Computed values

HSE06@PBE gives the AuRbBr3(010) surface in C2/m (7.5 Å film) a CBM depth below vacuum of 5.12 eV. r²SCAN gives a neutral Te vacancy defect (site 4 of 4) in a sheet of BiSbSeTe2 (20-atom cell) (remark: doubtful) a CBM depth below vacuum of 4.43 eV. r²SCAN gives the Pt2PdCs2Se4(110) surface in Fmmm (5.7 Å film) (remark: doubtful: the cells may differ in a second way, such as a distortion that only some of them made, so their differences needn't come from the stated change) a CBM depth below vacuum of 3.06 eV. PBEsol+D3 predicts that the (001) surface plane of stishovite (SiO2) in P42/mnm (9.4 Å film) has a CBM depth below vacuum of 4.16 eV. Experimentally, SiO2 (phase not stated) has an electron affinity of 0.9 eV. r²SCAN predicts that Ti-site Zr in a sheet of TiSe2 (1 in 12) has a CBM depth below vacuum of 5.42 eV. GGA-PBEsol predicts that the TiLa2MgO6(010) surface in P21/c (11.1 Å film) has a CBM depth below vacuum of 2.86 eV. vdW-DF-cx gives a sheet of 3R-WS2 in R3m (5 layers) (remark: doubtful) a CBM depth below vacuum of 4.04 eV. HSE06@PBE predicts that a (001) film of MgO (about 8 Å thick, with Cd for the outermost Mg) has a CBM depth below vacuum of 2.42 eV.